First-principles data

Cs2S3 (Cmc21), (112) surface by r2SCAN+rVV10 → specific surface energy 0.3 J m⁻²
Rb2U3O8(TeO3)2 (P-1) by r2SCAN+rVV10 → shear modulus 20 GPa, elastic modulus (E) 52 GPa
Hf2Pd3Cu (P4mm) by r²SCAN → calculated bandgap energy 0.0 eV
hexagonal GaHf4C2(20-21) surface (P6_3/mmc) by r²SCAN → electron work function 3.6 eV